Calculated properties

Task: estimate the r2SCAN meta-GGA result for fluorite-type LuH2 (Fm-3m).
Answer: modulus of elasticity in shear 67.4 GPa, Young's modulus 164 GPa, Poisson ratio 0.22, calculated density 9.45 g/cm^3, bulk modulus (K) 97.4 GPa and universal anisotropic index 0.47
As measured, it has a density of 9.22 g/cm³ (fluorite).

Q: What does r2SCAN meta-GGA give for tetragonal Ca5Cu2Au (I4/mcm)?
A: The modulus of elasticity in shear is 15.5 GPa, the Young's modulus is 40.7 GPa, the Poisson ratio is 0.32, the calculated density is 4.05 g/cm^3, the bulk modulus (K) is 36.8 GPa and the universal anisotropic index is 0.25.